Computed values

intermetallic LiCaZn (C2/m) by r2SCAN meta-GGA → reflectance at a wavelength of 58.4 nm from time-dependent density functional theory 0.10 %, reflectance at a wavelength of 30.4 nm from time-dependent density functional theory 0.50 %, TDDFT absorption depth at 58.4 nm 70.6 nm, TDDFT absorption depth at 30.4 nm 30.4 nm